First-principles data

Ti2MoAl intermetallic, (110) thin film, about 14 Å thick, with Nb for the outermost Ti by HSE06 -> density of states within about 0.2 eV of the Fermi level 0.515 states/eV per atom
platinum gallium silicide (PtGaSi) [P4/nmm, No. 129], (100)-oriented surface, 10.3 Å film by HSE06 (remark: doubtful) -> density of states within about 0.2 eV of the Fermi level 0.338 states/eV per atom
titanium nickel sulfide (Ti3NiS6) [R-3, No. 148], (11-20)-oriented surface, 11.5 Å film by r2SCAN+rVV10 -> density of states within about 0.2 eV of the Fermi level 0.376 states/eV per atom
CuAuSn [F-43m] by optB86b-vdW -> density of states within about 0.2 eV of the Fermi level 0.348 states/eV per atom, mean Fermi velocity 11.81 10⁵ m/s
magnesium nickel silicide (MgNiSi) [P4/nmm, No. 129] by r2SCAN+rVV10 -> density of states within about 0.2 eV of the Fermi level 0.495 states/eV per atom
MoRu3Al2 intermetallic [P4/mmm, No. 123] by OFR2 -> density of states within about 0.2 eV of the Fermi level 0.638 states/eV per atom
titanium palladium germanide (TiPdGe) [P63mc, No. 186], (10-10)-oriented surface, 10.9 Å film by PBEsol -> density of states within about 0.2 eV of the Fermi level 0.831 states/eV per atom
zirconium tantalum tungsten carbide (ZrTa2WC4) [R3m, No. 160], (11-20)-oriented surface, 4.7 Å film by HSE03 -> density of states within about 0.2 eV of the Fermi level 0.373 states/eV per atom
niobium iridium silicide (Nb2IrSi2) [P4/mbm, No. 127] by r2SCAN+SOC -> density of states within about 0.2 eV of the Fermi level 0.800 states/eV per atom
Mg2GaAl2 [P2/m], (001) surface, 13.8 Å film by LDA -> density of states within about 0.2 eV of the Fermi level 0.542 states/eV per atom
La3RhPt2In3 intermetallic [P-62m, No. 189], (10-10)-oriented surface, 6.6 Å film by r2SCAN -> density of states within about 0.2 eV of the Fermi level 0.630 states/eV per atom
TiNi5 intermetallic [Cmmm, No. 65], (010)-oriented surface, 5.3 Å film by r2SCAN -> density of states within about 0.2 eV of the Fermi level 1.120 states/eV per atom